Simulation summary

SevenNet-l3i5 (machine-learned potential) run on ScIn3Ga4N8 [Pm, #6], N-site As (site 8 of 8), 1 in 16 finished: substitution energy = 1.55 eV